r2SCAN meta-GGA gives CsNb₄O₁₀ [#12] an area-averaged γ of the equilibrium crystal shape (ECS) of 0.36 J/m², an area fraction of the dominant facet family in the Wulff shape of 53 %, a flatness of the minimum-surface-energy crystal shape of 2.15, an elongation of the Wulff shape of 1.27, a sphericity Ψ of the equilibrium particle shape of 0.79 and a 5 nm particle formation energy of -2.712 eV per atom.

When GaP (F-43m) is measured, the surface energy is 2 J/m² (single crystal, (111) face, indentation bend fracture). DFT (PBEsol) predicts that wurtzite gallium(III) phosphide [#186] has an area-averaged γ of the equilibrium crystal shape (ECS) of 0.85 J/m², an area fraction of the dominant facet family in the Wulff shape of 40 % and a flatness of the minimum-surface-energy crystal shape of 1.